| Crystal | Symmetry | Case | Functional | Remark | Result |
|---|---|---|---|---|---|
| YCu$_2$Ga$_2$ | P4/nmm, No. 129 | (100) facet, t$_{film}$ = 4.0 Å | r²SCAN+SOC | - | density of states within about 0.2 eV of the Fermi level 0.693 states/eV per atom |
| Ni2SeTe2 | P-1 | (001) surface, 5.0 Å film | HSEsol | - | density of states within about 0.2 eV of the Fermi level 0.570 states/eV per atom |
| CrPd$_8$ | I4/mmm, No. 139 | (110) facet, t$_{film}$ = 11.6 Å | DFT-PBEsol | not the ground state | density of states within about 0.2 eV of the Fermi level 1.579 states/eV per atom; spin polarisation near the Fermi level 36.00 %; largest spin moment on one atom 2.506 μB |
| CrRh$_3$ | Pm-3m, No. 221 | (311) facet, t$_{film}$ = 5.6 Å | DFT-PBEsol | - | density of states within about 0.2 eV of the Fermi level 1.367 states/eV per atom; spin polarisation near the Fermi level 31.41 %; largest spin moment on one atom 2.703 μB |